Computed values

Compound  Symmetry  Method  Remark  ΔE_mix vs. F-43m InN and F-43m InBi [meV atom⁻¹]
In4Bi3N  P-43m  DFT (r2SCAN)  doubtful: the cell and its end members may not have kept one structure  223.1